DFT results

- fluorine-passivated α-Al$_2$O$_3$(0001) with 15.3 fluorine atoms per nm², reaction Al* + 3 F* + 3 Ga(NMe2)3(g) → Al vacancy + Al(NMe2)3(g) + 3 GaF(NMe2)2(g) at a top Al atom (originally bonded to 3 O and 3 F), 1.37 nm² cell: ωB97M-V//r²SCAN+rVV10 (remark: r2SCAN+rVV10 missed its lab check on which materials etch; the last uptake includes an O atom's return to its site) overall reaction energy per atom removed 5.66 eV
- α-AlF3(01-12) with one added AlF3 unit, reaction Al* + 3 F* + CH3SH(g) → AlF2(SCH3)(g) + HF(g) at the added Al atom (originally bonded to 5 F), 1.92 nm² cell: rev-vdW-DF2//r²SCAN+rVV10 (remark: r2SCAN+rVV10 missed its lab check on which materials etch) overall reaction energy per atom removed 3.55 eV